Compound & System & Method & Remark & Weight of the assigned motion in the band [%] \\
\hline
α-cristobalite SiO2(101) with a single-silanol density of 4.9 nm⁻² & band of the scissor of CH2 bonded to two C (mixed with the bend of CH bonded to two C and Ir; C-C stretch of CH bonded to two C and Ir; 3 modes per cell) at the reacting site after the step O-H* + Ir(MeCp)(chd) → O-Ir(chd)* + MeCpH (chd = 1,3-cyclohexadiene), 1.6 nm² per periodic cell & r²SCAN+rVV10 & the product may have lower forms & 44 \\